Calculated properties

Calculations on NaPu2Cl6 in P42/mnm, no. 136 with r2SCAN+rVV10 yield an average volume per atom of 29.7 A^3/atom.
Calculations on Mg6Rh5Sn in Immm, no. 71 with r²SCAN yield an average volume per atom of 15.6 A^3/atom.
Calculations on BiSnTe2 in Cmcm, no. 63 with r2SCAN+rVV10 yield an average volume per atom of 31.8 A^3/atom.
Calculations on C8H24N4P4 in I41/a, no. 88 with r2SCAN+rVV10 yield an average volume per atom of 9.4 A^3/atom.